CoPS [Pmn21]
functional: DFT-HSE06
incompressibility: 156 GPa

Cs2RbIr3S6 [Cm]
functional: DFT-PBEsol
incompressibility: 77 GPa

Zr6Ga2FeN3 [C2/m]
functional: MACE-MPA-0 (machine-learned potential)
incompressibility: 105 GPa

rhombohedral Al3As3In4Sb4 [R3m, No. 160]
functional: MACE-MPA-0 (machine-learned potential)
incompressibility: 46 GPa

tetragonal Al2MoV8W [I4/mmm, No. 139]
functional: PET-OMat-S (machine-learned potential)
incompressibility: 170 GPa

cubic Al3Rh [Pm-3n, No. 223]
functional: DFT-PBEsol
incompressibility: 145 GPa

Sr2Zn2O2SeTe [P3m1]
functional: DFT-PBEsol
incompressibility: 56 GPa

orthorhombic AsGaInP [P222_1, No. 17]
functional: DFT-PBEsol
incompressibility: 68 GPa

orthorhombic ordered BaSe0.75Te0.25 [Pmmm, No. 47]
functional: DFT-PBEsol
incompressibility: 38 GPa

CaPd2PSb [I4mm]
functional: DFT-PBEsol
incompressibility: 99 GPa

rhombohedral AlBi3Ga4P2 [R3m, No. 160]
functional: SevenNet-0 (machine-learned potential)
incompressibility: 41 GPa

tetragonal Co2NiPt [P4/mmm, No. 123]
functional: HISS
incompressibility: 154 GPa

tetragonal As2IrRuSr [I-4m2, No. 119]
functional: PET-OMAD-S (machine-learned potential)
incompressibility: 79 GPa

tetragonal CoIrW2 [P4/mmm, No. 123]
functional: DFT-PBEsol
incompressibility: 332 GPa

tetragonal BiLuO2Y [I4mm, No. 107]
functional: DFT-PBEsol
incompressibility: 77 GPa

monoclinic Au2O6ScY [P2/m, No. 10]
functional: DFT-PBEsol
incompressibility: 141 GPa